formula; space group; case; functional; remark; result
HfO₂; Pca2₁; (La_Hf + Hᵢ) complex, charge -1, spin 1/2, about C1 symmetry, nucleus: O with 1 H at 1.61 Å, 2 Hf at 2.03 to 2.09 Å and 1 La at 2.26 Å, 1.61 Å from the atom with the most spin; PBEsol on HSE06 geometries; "this charge is never the stable one; the electron may be partly the host's own"; "¹⁷O Fermi contact term -74.2 MHz; axial component of the ¹⁷O hyperfine tensor, (A∥ − A_iso)/2 -37.2 MHz; eQV_zz/h at the ¹⁷O nucleus -3.76 MHz; Voronoi atomic spin population ρ 0.231 electrons"
θ-Al2O3; C2/m; Hf on Al's site next to Si on Al's site, charge +1, spin 1/2, on the Al site with 4 O at a mean 1.77 Å and the Al site with 6 O at a mean 1.93 Å, about Cs symmetry, nucleus: O with 1 Si at 1.63 Å and 2 Al at 1.97 Å, 3.4 Å from the atom with the most spin; HSE06; this charge is never the stable one; "¹⁷O Fermi contact term -27.2 MHz; axial component of the ¹⁷O hyperfine tensor, (A∥ − A_iso)/2 -2.15 MHz; eQV_zz/h at the ¹⁷O nucleus -3.90 MHz; nuclear quadrupole coupling asymmetry η 0.88; Voronoi atomic spin population ρ 0.036 electrons; s-orbital spin population in the atom's PAW sphere 0.003 electrons"
ordered Hf₀.₅Zr₀.₅O₂; Pc; Rh_Hf center, polar orthorhombic phase, Hf and Zr in alternate (001) planes, charge -2, spin 1/2, about C1 symmetry, nucleus: O with 2 Zr at 2.05 to 2.17 Å and 1 Hf at 2.09 Å, 2.64 Å from the atom with the most spin; DD-PBE0 on HSE06 geometries; -; "¹⁷O Fermi contact term -21.5 MHz; axial component of the ¹⁷O hyperfine tensor, (A∥ − A_iso)/2 -4.39 MHz; Voronoi atomic spin population ρ 0.032 electrons"
monoclinic ZrO₂; -; Pb_Zr center, charge -1, spin 1/2, about C1 symmetry, nucleus: O with 3 Zr at 2.10 to 2.22 Å and 1 Pb at 2.43 Å, 2.43 Å from the atom with the most spin; r2SCAN on HSE06 geometries; "this charge is never the stable one; in a test radical the isotropic part was over 25% off the all-electron value"; "¹⁷O Fermi contact term -37.3 MHz; axial component of the ¹⁷O hyperfine tensor, (A∥ − A_iso)/2 -7.66 MHz"